Calculated properties

Within SevenNet-l3i5+D3(BJ) (machine-learned potential), La2 O7 Si2 in C2/m (remark: without LO-TO splitting) is found to have a highest-frequency Γ mode without LO–TO splitting of 1014 cm-1.

Within PET-MAD-S 1.6 (machine-learned potential), As3 Au6 Cs2 Rb4 Sb1 in Pm is found to have an enthalpy of formation of -0.58 eV/atom.

Within DFT-PBEsol, neutral copper at an interstitial site in Cd1 Hg4 S6 Zn1 in Cm (36-atom cell) is found to have a largest displacement magnitude among host-lattice atoms of 0.381 Å.

A (10-10) slab of Hf1 In1 Pd1 in P-62m (19.7 Å film) was studied in r²SCAN+SOC (remark: doubtful: it includes the strain energy of another functional's geometry), where its E_surf equals 1.77 J/m².